First-principles data

r²SCAN with semicore states gives an In atom (bonded to 5 O at 2.08 to 2.21 Å) in amorphous In-Ga-Zn oxide (In:Ga:Zn = 10:1:1) (defect-free, quenched sample 4) (remark: such values missed their lab check, which had only other elements; a learned potential made the glass; the sign means little, as η is near 1) a QCC C_Q for In-115 of 242 MHz.
DFT (r2SCAN) gives an In atom (neighbours O at 2.09, 2.10, 2.16, 2.18 and 2.25 Å; nearest metal In at 3.09 Å; 2.19 Å from the defect) at an O vacancy (charge +2; the missing O was bonded to 2 In and 1 Ga; nearest metals In at 2.2 Å, Ga at 2.9 Å, Zn at 3.2 Å, In at 3.4 Å and Ga at 3.8 Å) in amorphous multicomponent oxide with In, Ga and Zn cations in a mole ratio of 2:1:1 (remark: such values missed their lab check, which had only other elements; a learned potential made the glass) a QCC C_Q for In-115 of 278 MHz and an electric-field-gradient (EFG) asymmetry η of 0.21.
LAK on r²SCAN geometries gives an In atom (bonded to 5 O; 3.95 Å from the defect) at an O vacancy holding one H (charge -1; as H on metal; the missing O was bonded to 2 In and 1 Ga; nearest metals In at 1.8 Å, Ga at 2.1 Å, In at 2.4 Å, In at 3.5 Å and Ga at 3.5 Å) in amorphous phase of InGaZnO$_4$ (270 K/ps quench) (remark: such values missed their lab check, which had only other elements; a learned potential made the glass; it may ionize in a larger cell; metals trap two of the electrons, and in HSE06 such forms are almost never as stable as charge +1) a QCC C_Q for In-115 of 342 MHz.
LAK on r²SCAN geometries predicts that an In atom (bonded to 6 O at 2.12 to 2.63 Å) in amorphous In-Ga-Zn oxide (In:Ga:Zn = 2:2:1) (defect-free, quenched sample 4) (remark: such values missed their lab check, which had only other elements; a learned potential made the glass) has a QCC C_Q for In-115 of 284 MHz.
r²SCAN with semicore states predicts that an In atom (bonded to 6 O at 2.09 to 2.38 Å) in amorphous multicomponent oxide with In, Ga and Zn cations in a mole ratio of 3:1:2 (undefected host, quenched structure no. 6) (remark: such values missed their lab check, which had only other elements; a learned potential made the glass) has a QCC C_Q for In-115 of -290 MHz.
LAK on r²SCAN geometries gives an In atom (bonded to 6 O; to 5 O without the defect; 3.98 Å from the defect) at interstitial H (charge +1; as a hydroxyl; nearest metals In at 2.4 Å, In at 2.5 Å, In at 2.6 Å, In at 2.8 Å and In at 3.3 Å) in a-In-Zn-O (cation ratio In:Zn = 5:1) (remark: such values missed their lab check, which had only other elements; a learned potential made the glass) a QCC C_Q for In-115 of 254 MHz.
DFT (r2SCAN) gives an In atom (bonded to 6 O; 2.89 Å from the defect) at an O vacancy holding two H (charge +2; as one H on metal and a hydroxyl; the missing O was bonded to 1 In and 2 Ga; nearest metals Ga at 1.8 Å, Ga at 1.9 Å, In at 2.4 Å, Ga at 3.4 Å and In at 3.8 Å) in a-In-Ga-O (cation ratio In:Ga = 1:1) (remark: such values missed their lab check, which had only other elements; a learned potential made the glass) a QCC C_Q for In-115 of 194 MHz and an electric-field-gradient (EFG) asymmetry η of 0.89.
HSE06 on r²SCAN geometries predicts that an In atom (with a share of the trapped electrons; neighbours O at 2.08, 2.15 and 2.16 Å; nearest metal Zn at 2.74 Å; 1.78 Å from the defect) at an O vacancy holding one H (charge -1; as H on metal; the missing O was bonded to 1 In and 2 Ga; nearest metals Zn at 1.7 Å, In at 1.8 Å, In at 2.3 Å, In at 2.4 Å and Ga at 3.5 Å) in amorphous multicomponent oxide with In, Ga and Zn cations in a mole ratio of 4:1:1 (remark: such values missed their lab check, which had only other elements; a learned potential made the glass; metals trap two of the electrons, and in HSE06 such forms are almost never as stable as charge +1) has a QCC C_Q for In-115 of -323 MHz and an electric-field-gradient (EFG) asymmetry η of 0.54.